DFT results

| Compound | Symmetry | System | Theory | Remark | Ionisation energy [eV] |
|---|---|---|---|---|---|
| trigonal Nb3TeI7 | P3m1, No. 156 | two-dimensional structure, 3 layers | rev-vdW-DF2 | doubtful | 4.3 |
| tetragonal MoCaO4 | I41/amd, No. 141 | (110) surface plane, 5.2 Å film | MS1 | - | 7.7 |
| tetragonal Zn3Mg2S5 | I-4m2, No. 119 | (100) surface plane, 3.9 Å film | DFT-LDA | - | 6.4 |
| monoclinic CaLi2Br4 | C2/m, No. 12 | (110) surface plane, 4.0 Å film | PBEsol+D3(BJ) | - | 6.6 |
| tetragonal FeCa4O5 | I4/m, No. 87 | (100) surface plane, 7.3 Å film | HSE | - | 2.9 |
| tetragonal AlAg2BSe4 | I-4, No. 82 | (100) surface plane, 14.4 Å film | HSE | - | 6.1 |
| orthorhombic Al2In3PAs4 | Imm2, No. 44 | (100) surface plane, 8.3 Å film | r2SCAN+D3(BJ) | - | 5.3 |
| orthorhombic Zn4CdS2Se3 | Imm2, No. 44 | (100) surface plane, 5.9 Å film | r²SCAN | - | 5.9 |